Simulation summary

Li4GaBr5 (I4/m) | PET-OMat-S (machine-learned potential) (remark: without LO-TO splitting) | ω_max(Γ): 272 1/cm